Task: estimate the DFT-PBE result for double perovskite Ba2ScNbO6.
Answer: cell volume per atom 14.3 Å3/atom

Q: What does DFT (r2SCAN) give for Rb2Cu3S4 (Fmmm)?
A: The cell volume per atom is 24.0 Å3/atom.

Task: estimate the rigid-ion Morse (force field) result for orthorhombic ordered Sn0.5Ge0.5O2 (Cmmm, orthorhombic) (+1% biaxial strain in the (001) plane).
Answer: cell volume per atom 10.8 Å3/atom

Q: What does DFT (LDA) give for rhombohedral ordered Ga0.5Al0.5N (R3m, rhombohedral) (+1.5% uniaxial strain along [11-20])?
A: The theoretical minimum direct band gap is 2.662 eV.

Task: estimate the DFT-PBE result for rhombohedral SrAg2Ga (R-3m, rhombohedral).
Answer: ΔHf -0.29 eV atom⁻¹

Task: estimate the SevenNet-l3i5+D3(BJ) (machine-learned potential) result for monoclinic Y2HfTiO7 (Cm, monoclinic).
Answer: cell volume per atom 15.6 Å3/atom

Q: What does PBE+D3(BJ) give for orthorhombic La2Ag3Cu3Al4 (Amm2, orthorhombic)?
A: The theoretical electronic band gap is 0.00 eV.

Q: What does DFT (LDA) give for GaSbS3 (C2/m) (remark: doubtful)?
A: The me* is 0.48 m₀.